## Si(100)-(2×1):H with one H bonded to each Si of every dimer, band of the umbrella of CH3 bonded to Si (3 modes per cell) at the reacting site after the step Si-H* + SiMe3Cl → Si-SiMe3* + HCl, 1.2 nm² cell
PBEsol results
remark: not checked against measurements; the product may have lower forms
infrared intensity (per cell, field normal to the surface): 4.0 km/mol

## α-cristobalite SiO2(101) with a single-silanol density of 4.9 nm⁻², band of the wag of SiH2 bonded to two O (mixed with the Si-O stretch of OH bonded to Si; one mode per cell) at the reacting site after the step O-SiH3* + H2O → O-SiH2(OH)* + H2 (earlier: SiH3(NiPr2) binds at O-H and loses NiPr2 as HNiPr2), 1.6 nm² cell
PBEsol results
remark: not checked against measurements; the product may have lower forms; rough, from few k-points
infrared intensity (per cell, summed over both in-plane directions): 300 km/mol